- YPd6Zn in P4/mmm: PBEsol (remark: without LO-TO splitting) highest optical phonon frequency at Γ 214 1/cm
- P1 Ru1 Se1 in #14, ε_biax = +2.25% in the (001) plane, all other strains zero: r2SCAN lowest ω_opt(Γ) (< 0 if imaginary) 133.8 1/cm
- Hg1 I4 In1 Sn1 Tl1 in #8: MACE-MPA-0 (machine-learned potential) modulus of rigidity (Hill average) 4.40 GPa, VRH-averaged elastic modulus E 10.67 GPa, maximum phonon frequency at Γ (simulation cell) 99.44 1/cm, energy relative to the composition-weighted average of HgTl2SnI4 and HgIn2SnI4 in their C2/m forms 0.397 meV/atom, ν_VRH 0.212, longitudinal wave speed cL in a polycrystal 1.459 km s⁻¹
- Hf2 Sn1 in #65, -1% (100) biaxial strain: HSE06 computed Eg 0.00 eV
- NaSnGaF6 in P3: rVV10 E_f -2.65 eV atom⁻¹
- Be1 Se5 Zn4 in #160: PET-OMAD-S (machine-learned potential) modulus of rigidity (Hill average) 29.92 GPa, VRH-averaged elastic modulus E 77.68 GPa, stiffness matrix element C11 108.7 GPa, stiffness matrix element C12 43.32 GPa, stiffness matrix element C13 37.48 GPa, stiffness matrix element C33 123.8 GPa
- In3Ga2N5 in Imm2: r2SCAN mh* (harmonic average over directions) 0.158 mₑ
- Mg3Ir2RhSi3 in P-62m: PBEsol intrinsic resistivity at 300 K 34.1 μΩ·cm